Calculated properties

* Ta(ads) as an atomic adsorbate on Si-terminated TaSi2(10-12): rev-vdW-DF2 minimum adsorbate–surface Ta–Si distance 2.44 Å, minimum Ta(ads)-Ta(surf) bond distance 3.00 Å